Computed values

amorphous In-Ga oxide (In:Ga = 1:1), O atom (bonded to 4 In; 3.66 Å from the defect) at an O vacancy holding two H (charge +2; as one H on metal and a hydroxyl; the missing O was bonded to 2 In and 1 Ga; nearest metals Ga at 1.9 Å, In at 2.3 Å, In at 2.3 Å, Ga at 3.6 Å and In at 3.7 Å); DFT-r2SCAN (remark: such values missed their lab check; a learned potential made the glass); quadrupole coupling C_Q of ¹⁷O -3.26 MHz; field-gradient asymmetry η 0.58
F adatom layer on IrAl(110) terminated by both Al and Ir atoms, supercell area of 1.02 nm²; r²SCAN+rVV10//rev-vdW-DF2 (remark: not checked against measurements; the surface itself rearranges); mean formation energy per adsorbate (3.9 per nm², against F2(g)) -3.63 eV; mean formation energy per adsorbate (5.9 per nm², against F2(g)) -3.64 eV; mean formation energy per adsorbate (7.8 per nm², against F2(g)) -3.63 eV; mean formation energy per adsorbate (9.8 per nm², against F2(g)) -3.62 eV
gas-phase bond fission of C₅F₁₂ yielding CF₃CF₂CF₂CF₂CF₂ + F, parent molecule: perfluoropentane; r²SCAN-D4//ωB97X-D3(BJ) (remark: not checked against measurements); bond dissociation energy at 0 K 5.14 eV
amorphous Ga₂O₃, O atom (bonded to 3 Ga at 1.84 to 2.06 Å), melt-quench model no. 2, without defects; HSE06 on r²SCAN geometries (remark: such values missed their lab check; a learned potential made the glass); quadrupole coupling C_Q of ¹⁷O 6.44 MHz
fluorosilicate glass (SiOF) with 7% F (modelled as Si36F8O68), reaction Si-O + H2 → Si-H + H-O of one molecule with one Si-O bond, lowest found in a search over such bonds; r²SCAN+rVV10 (remark: barely checked against measurements; the glass is a bond-switching model; probably about 0.2 eV too low, to judge by coupled cluster on molecules); transition-state energy (relative to the free gas and the empty glass) 2.24 eV
W(CO)6 adsorbed on Si0.5Ge0.5(100)-(2×1), with one Cl on each dimer atom, coverage 0.82 per nm², intact; r²SCAN+rVV10 (remark: one random arrangement of the alloy); deformation energy of the surface 0.15 eV; deformation energy of the adsorbate 0.00 eV; interaction energy of the deformed adsorbate and surface -0.62 eV; nonlocal dispersion term of the adsorption energy -0.49 eV
neutral Sb atom interacting with a neutral Bi atom in vacuum, lowest electronic state located, positive if the negative end points away from Bi; scalar-relativistic r²SCAN; dipole moment (1.5 Å apart) 0.12 D; dipole moment (1.6 Å apart) 0.14 D; dipole moment (1.8 Å apart) 0.22 D; dipole moment (2 Å apart) 0.36 D; dipole moment (2.2 Å apart) 0.51 D; dipole moment (2.4 Å apart) 0.64 D
solid WSF4, chain structure, space group Pca21, 8 formula units per primitive cell; r²SCAN-D4//rev-vdW-DF2 (remark: the same calculation in rev-vdW-DF2 missed its lab check on differences between like compounds; melting and decomposition are ignored); log10 of the vapor pressure in Pa (-50 °C) -2.3; log10 of the vapor pressure in Pa (0 °C) 0.7; log10 of the vapor pressure in Pa (25 °C) 1.9; log10 of the vapor pressure in Pa (50 °C) 2.8; sublimation temperature at a vapor pressure of 1 Torr 304 K
N on O's site in amorphous Ga-Zn oxide (Ga:Zn = 2:1), at an O site originally bonded to Ga at 1.81 Å, Ga at 1.88 Å, Zn at 1.99 Å; HSE06 (relaxed in HSE06) (remark: a learned potential made the glass; not checked against measurements, and a related check on crystals missed; one site in one model); reaction energy of filling the O vacancy (negative if favourable) (from ½N2, charge 0 when empty and -1 when filled, Fermi level at the conduction band minimum) -0.20 eV; reaction energy of filling the O vacancy (negative if favourable) (from ½N2, charge +2 when empty and -1 when filled, Fermi level at the conduction band minimum) -0.44 eV
(011̄2) surface of α-AlF₃ at its hexacoordinate site, ligand transfer F* + Hacac → acac* + HF, which hands acac to a top Al atom (originally bonded to 6 F), 1.92 nm² supercell; transition-state theory on rev-vdW-DF2//r²SCAN+rVV10 (remark: r2SCAN+rVV10 missed its lab check on barriers; a lower path may exist; the barrier may be largely the molecule's release from another site); log10 of the rate constant of crossing the barrier in s⁻¹ (from the adsorbed state, 150 °C) -11.5; log10 of the rate constant of crossing the barrier in s⁻¹ (from the adsorbed state, 250 °C) -6.8; log10 of the rate constant of crossing the barrier in s⁻¹ (from the adsorbed state, 350 °C) -3.7
diamond cubic Si (Fd3̄m), nearest-neighbor Zn(Si)–V(Si) pair, most stable geometry for each charge state; DFT-r2SCAN (remark: the spin is unsure); lowest principal value of the elastic dipole (positive if it expands the crystal) (charge -2, Fermi level at the valence band top) -11.1 eV; middle principal value of the elastic dipole (positive if it expands the crystal) (charge -2, Fermi level at the valence band top) -4.2 eV; highest principal value of the elastic dipole (positive if it expands the crystal) (charge -2, Fermi level at the valence band top) -4.2 eV
substitutional Sn at the Ni site 2.1 Å below the Al/Ni-terminated NiAl(110) surface; BEEF-vdW on rescaled rev-vdW-DF2 geometries (remark: the same calculation in rev-vdW-DF2 missed its lab check on pure metals; metastable, as a structure with a displaced host atom lies over 1 eV lower); substitution energy (Sn taken from solid α-Sn, Ni returned to ferromagnetic solid Ni) 2.95 eV; segregation energy (from the like site 4.2 Å deep, negative if this site is favored) -0.72 eV
V_O near the Si₄O₅N₂/Si(001) interface, 0.3 Å into the amorphous Si4O5N2 from interface 1, total charge 0, reaction: Si-Si + H2 → Si-H + H-Si; r²SCAN + harmonic transition-state theory (remark: one path at one site in one model; only H's modes are counted; no tunnelling; not checked against measurements); kinetic isotope effect on the forward rate, hydrogen over deuterium (at 125 °C) 2.2; kinetic isotope effect on the forward rate, hydrogen over deuterium (at 400 °C) 2.0; kinetic isotope effect on the reverse rate, hydrogen over deuterium (at 125 °C) 2.4; kinetic isotope effect on the reverse rate, hydrogen over deuterium (at 400 °C) 1.8
gas-phase reaction Cr(thd)3 → Cr(thd)2 + thd, thd: 2,2,6,6-tetramethyl-3,5-heptanedionato; r²SCAN-D4//PBE0-D3(BJ) (remark: not checked against measurements); bond dissociation enthalpy at 298 K 373.5 kJ/mol
gas-phase DEA channel Fe(allyl) + e⁻ → allyl⁻ + Fe; r²SCAN-D4//ωB97X-D3(BJ) (remark: not checked against measurements; a ground state's spin is unsure); thermochemical threshold energy at 0 K 1.36 eV
bare Co(0001), Si atom (in ClSi; bonded to Cl, and to 3 Co of the surface) of reacted Si2Cl6 (split into Cl3Si2 (on Co) and 3 × Cl (on Co)), coverage 1.19 per nm²; PBEsol ΔSCF on r²SCAN+rVV10 geometries (remark: not checked against measurements; other products may be lower); core-level Si 2p3/2 binding-energy shift (relative to Si bonded to 3 Cl and Si in gaseous Si2Cl6, after adding the adsorbate-free surface's work function) -3.87 eV
Zn/Si co-substituted wurtzite GaN with cation-site fractions of 8.33% Zn and 8.33% Si, (0001)-oriented film at +2% biaxial strain, single Ga₄₀Zn₄Si₄N₄₈ special quasirandom structure; r²SCAN+rVV10; density 5.768 g/cm³; effective polar phonon frequency (perpendicular to c) 517 cm-1; effective polar phonon frequency (along c) 511 cm-1
gas-phase ion-pair formation e⁻ + SiMe3Br → SiMe3⁺ + Br⁻ + e⁻; ωB97M-V//ωB97X-D3(BJ) (remark: not checked against measurements); thermochemical threshold energy at 0 K 7.17 eV
periclase (MgO), point defect Ni(Mg), charge state +2, free-carrier scattering neglected, defect concentration 1 × 10²⁰ cm⁻³, T = 300 K, RTA; PBEsol (partly with r²SCAN force constants) + T-matrix and Boltzmann transport (remark: the same calculation in r2SCAN missed its lab check on dopants that give free carriers; the defect's scattering is probably a little low); phonon frequency (below which 50% of the heat is carried) 5.8 THz; phonon mean free path (below which 50% of the heat is carried) 31 nm
neutral Ti atom interacting with a neutral Tl atom in vacuum, zero of energy at infinitely separated atoms, lowest electronic state obtained; scalar-relativistic PBE0 (remark: not checked against measurements; lacks spin-orbit coupling, which matters here); interaction energy (1.6 Å apart) 17.06 eV; interaction energy (1.8 Å apart) 7.633 eV; interaction energy (2 Å apart) 2.724 eV; interaction energy (2.2 Å apart) 0.399 eV; interaction energy (2.4 Å apart) -0.601 eV
uncovered (111) face of copper, surface Cu atom (bonded to 9 Cu, and to Cl and Mo of the adsorbate; 0.1 Å above the adsorbate-free surface's top heavy atom; one of 2 alike) beside intact adsorbed MoCl5, adsorbed at a surface density of 1.14 × 10¹⁴ per cm²; r²SCAN+rVV10; shortest bond length Cu-Cu 2.50 Å; longest bond length Cu-Cu 2.56 Å; bond length Cu-Cl (to the adsorbate) 2.33 Å; bond length Cu-Mo (to the adsorbate) 2.97 Å
Si–O bond cleavage in Si(OH)F₂-OH by H2O in the aqueous phase, in neat water with 3 additional explicit waters, associative route; ωB97M-V/SMD//B3LYP-D4 (remark: this method missed its lab check; the change with temperature is unreliable; a lower path may exist); Gibbs energy barrier at 80 °C (largest rise from the reactants or any minimum reached first) 77.9 kJ/mol; log10 of the Eyring rate per bond in s⁻¹ (80 °C, in pure water) 1.3; Gibbs energy barrier at 160 °C (largest rise from the reactants or any minimum reached first) 91.5 kJ/mol; log10 of the Eyring rate per bond in s⁻¹ (160 °C, in pure water) 1.9
the aqueous cleavage of the Ge-Si bond of Ge(SiH3)(OH)2-SiH3 (a cluster model of SiGe) by water (helped by NH3), 3 further explicit waters, etchant at 1 mol/L, associative path; LC-ωPBE-D3(BJ)/SMD//B3LYP-D4 (remark: this method missed its lab check; the vibrations don't confirm a saddle); Gibbs energy of the second transition state relative to the separated reactants (Ge-Si breaks, 25 °C) 116.6 kJ/mol
elementary step SiCl₂* → SiCl* + Cl* at the Ni/Si-terminated (111) surface of NiSi; rev-vdW-DF2 (remark: this method missed its lab check); activation barrier from the adsorbed reactant 0.35 eV; energy of the transition state relative to the gas-phase reactant -2.05 eV
S-covered Ir(111) at a coverage of 5.2 S atoms/nm², starting from the clean surface, reaction 1/2 S2(g) → S(surface), 0.76 nm² supercell; RPBE//r²SCAN+rVV10 (remark: r2SCAN+rVV10 missed its lab check); mean reaction energy (from zero up to this coverage) -2.44 eV; mean reaction energy (from 3.9 per nm² up to this coverage) -2.32 eV
Pca2_1 ZrO₂ (101) slab in vacuum (8 cation layers), polarized along c, with F⁻ and H⁺ adsorbed on the positive and negative surfaces respectively, each at a coverage of 1 per 37 Å²; r²SCAN+rVV10 (remark: not checked against measurements); effective coordination number in cation layer 7 (counted from the polarization's positive face) 6.4; effective coordination number in cation layer 8 (counted from the polarization's positive face) 5.0
electron-capture-induced dissociation of vapor-phase Nb(NH₂) into NH₂ and Nb⁻; ωB97M-V//ωB97X-D3(BJ) (remark: not checked against measurements; an atom's spin-orbit lowering may be too small); thermochemical threshold energy at 0 K 3.13 eV
monocation [FeF₂(H₂O)₄]⁺ in water solution, sextet state, octahedral geometry; B3LYP-D4/C-PCM with no outer waters; bond length from Fe to F 1.845 Å; shortest bond length from Fe to water 2.109 Å; longest bond length from Fe to water 2.139 Å
CoCp2 adsorbed on Ge(100)-(2×1), with one H on each dimer atom, not dissociated, surface concentration 0.78E14 cm-2; r²SCAN+rVV10 (remark: the gap nearly closes, so it's sensitive to the cell and method); deformation energy of the surface 0.00 eV; deformation energy of the adsorbate 0.00 eV; interaction energy of the deformed adsorbate and surface -0.51 eV; nonlocal dispersion term of the adsorption energy -0.40 eV
gas-phase reaction Ir(MeCp)(cod) → IrH(cod) + cyclo[C(CH2)CHCHCHCH], cod: 1,5-cyclooctadiene; CCSD(T)//PBE0-D3(BJ) (remark: the same calculation in ωB97M-V missed its lab check on main-group barriers; the saddle lies below the separated products); activation enthalpy at 298 K (one step) 321.8 kJ/mol
polar orthorhombic (Pca21) Hf0.5Zr0.5O2, (111) film at -2% biaxial strain, one quasi-random Hf16Zr16O64 cell, single domain, axis 1 the long one and 3 along the polarization as counted from fluorite; DFT (LDA) (remark: not checked against measurements); piezoelectric constant e33 -2.11 C/m²; piezoelectric constant e31 -0.99 C/m²; piezoelectric constant e32 -1.66 C/m²; piezoelectric constant e15 -0.11 C/m²; piezoelectric constant e24 0.78 C/m²
the aqueous conversion of [Al(C2H6O7P2)(H2O)5]⁺ (octahedral, singlet, ligand bound by 1 phosphoryl O, protonated at alcohol O and phosphoryl O ×2) to [Al(C2H6O7P2)(H2O)4]⁺ (octahedral, singlet, ligand bound by 2 phosphoryl O, protonated at alcohol O and phosphoryl O ×2), balanced by liquid water; ligand, in any protonation state: 1-hydroxyethane-1,1-diphosphonate; PBE0-D3(BJ)/SMD//B3LYP-D4 with no outer waters (remark: not checked against measurements); standard Gibbs energy change at 25 °C -14.2 kJ/mol